Computed values

Within TASK, interstitial O near the interface of amorphous ZrO2 on amorphous Al2O3 (1.5 Å into the amorphous Al2O3 from interface 1, bonded to 1 Al + 3 Zr at charge +2, bonded to 3 Al + 1 Zr at charge -2) (remark: one site in one model; one charge is only metastable; the glass itself may hold the carrier; the defect moves or rebonds away from this site; its depth differs with its charge; the same calculation in HSE06 missed its lab check) is found to have a Fermi level above the amorphous ZrO$_{2}$ VBM at which charge states +1 and 0 have equal formation energy of -0.53 eV. An O atom (bonded to 2 Hf at 2.00 to 2.20 Å and 1 Ta at 2.02 Å; 3.7 Å from the defect's centre; 1.8 Å into the monoclinic HfO2(001) from the electrode's outer plane) at Al on Hf's site (3.2 Å into the monoclinic HfO2(001) from the electrode's outer plane) in a stack of m-HfO$_{2}$(001) between two TaN(001) contacts was studied in LAK ΔSCF on r2SCAN geometries (remark: atoms' shifts narrowly missed their lab check; one small model of the interface; the stack has a lower, rebuilt form; includes a wider rearrangement of the stack; atoms move off their sites; the shift's zero is unsure by a few tenths of an eV), where its O 1s CLS vs. the average BE 3–5.5 Å from the metal in defect-free m-HfO$_{2}$(001) equals -0.65 eV. gaseous RuCl2(OH) (name: dichloro(hydroxo)ruthenium) was studied in G0W0@ωB97X-D3(BJ)//ωB97X-D3(BJ) (remark: not checked against measurements; a ground state's spin is unsure), where its IE of occupied level 7, numbered from the top with degenerate levels merged equals 12.4 eV, its IE of occupied level 8, numbered from the top with degenerate levels merged equals 12.4 eV, its IE of occupied level 9, numbered from the top with degenerate levels merged equals 12.8 eV, its IE of occupied level 10, numbered from the top with degenerate levels merged equals 12.9 eV, its IE of occupied level 11, numbered from the top with degenerate levels merged equals 13.2 eV and its IE of occupied level 12, numbered from the top with degenerate levels merged equals 13.4 eV. $\mathrm{Fe_{Hf}}$ in hafnon (hafnium(IV) silicate) (charge 0, spin 3, about C1 symmetry, nucleus: O with 1 Si at 1.63 Å, 1 Fe at 2.11 Å and 1 Hf at 2.26 Å, 2.11 Å from the atom with the most spin) was studied in HSE (remark: the ground state is unsure; the sign means little, as η is near 1), where its nuclear quadrupole coupling constant of ¹⁷O equals 3.32 MHz and its EFG asymmetry (V$_{xx}$ − V$_{yy}$)/V$_{zz}$ equals 0.99. The $\mathrm{F_{O}}$–$\mathrm{Ti_{Hf}}$ center in hafnium(IV) oxide in Pca2$_{1}$ (charge -1, spin 1, on the O site with 3 Hf at a mean 2.10 Å, about C1 symmetry, nucleus: Ti with 6 O at 2.16 to 2.39 Å and 1 F at 2.20 Å, part of the defect and with the most spin) was studied in HSE (remark: the electron may be partly the host's own), where its spin-up minus spin-down electron count in the atom's Voronoi cell equals 1.675 electrons, its PAW-sphere s spin population of the atom equals 0.007 electrons, its spin-up minus spin-down p occupation in the atom's PAW sphere equals 0.010 electrons and its d-projected spin magnetization within the atom's PAW sphere equals 1.581 electrons. Within r2SCAN+rVV10 on rev-vdW-DF2 geometries, an ordered monolayer of the carboxylic acid C19H38O2 (R-COOH → RCOO* + ½ H2, R = octadecyl) on adsorbate-free β-phase Mo$_{2}$N(001) (3.69 molecules per nm², 2 per cell) (remark: this kind of calculation missed its lab check; r2SCAN+rVV10's magnetism here may be an artefact; such changes were mostly too negative) is found to have a WF shift vs. uncoated substrate of -0.82 eV. Interstitial N in bixbyite In2O3 in Ia-3 (net spin 2 μB at charge +1 and 1 μB at charge 0) was studied in HSE (remark: the host also self-traps holes; such values missed their lab check), where its emission linewidth at 0 K for hole capture by the 0 charge state equals 0.49 eV. Within HSE, Mg on Ga's site near the interface of amorphous HfO2 on amorphous InGa3Zn2O8 (0.5 Å into the amorphous InGa3Zn2O8 from interface 2, at a site bonded to 4 O, Fermi level at the VBM of amorphous InGa3Zn2O8, against hcp Mg and α-Ga) (remark: one site in one model; a hybrid's energy for a metal is a doubtful reference; not checked against measurements) is found to have a defect formation energy in charge state +1 of -1.75 eV, a defect formation energy in charge state 0 of 0.08 eV and a defect formation energy in charge state -1 of 1.08 eV. Within binary-encounter-Bethe (BEB) theory on G0W0 levels//ωB97X-D3(BJ), gaseous Si(NEtMe)(OMe)3 (name: (ethylmethylamino)trimethoxysilane) (remark: not checked against measurements) is found to have a Maxwellian electron-impact ionization rate coefficient at T$_{e}$ = 2 eV of 5.6e-16 m³/s, a Maxwellian electron-impact ionization rate coefficient at T$_{e}$ = 3 eV of 4.7e-15 m³/s, a Maxwellian electron-impact ionization rate coefficient at T$_{e}$ = 5 eV of 3.3e-14 m³/s and a Maxwellian electron-impact ionization rate coefficient at T$_{e}$ = 10 eV of 1.8e-13 m³/s. Within r2SCAN on HSE06 geometries, the $\mathrm{Cu_{Zn}}$–$\mathrm{N_{O}}$ center in zincite (zinc monoxide) (charge -1, spin 1/2, about C3v symmetry, nucleus: O with 4 Zn at 1.95 to 2.01 Å, 3.8 Å from the atom with the most spin, mean of 6 alike) is found to have a nuclear quadrupole coupling constant of ¹⁷O of 0.44 MHz and a spin-up minus spin-down electron count in the atom's Voronoi cell of -0.001 electrons. [TiCl(OH)$_{4}$]²⁻(aq) (trigonal bipyramidal, doublet) was studied in ωB97M-V/SMD//B3LYP-D4 with no outer waters, where its IAO charge on Ti equals 1.27 e, its Cl ligand charge (IAO) equals -0.76 e, its average intrinsic atomic orbital (IAO) charge per OH ligand equals -0.63 e, its most positive H atomic charge (IAO) equals 0.368 e and its spin population on Ti equals 0.97. the wet-chemical oxidation of the Ge-H bond of GeH$_{3}$-H by H$_{2}$O$_{2}$ with added NH$_{3}$ in aqueous solution (3 further explicit waters, etchant at 1 mol/L, its parts already together, one-step oxidation) was studied in ωB97M-V/SMD//B3LYP-D4 (remark: this method missed its lab check), where its Gibbs free energy of the reactant complex relative to the separated reactants at 25 °C equals 24.3 kJ mol⁻¹ and its ΔG(separated reactants → product complex) at 25 °C equals -334.9 kJ mol⁻¹.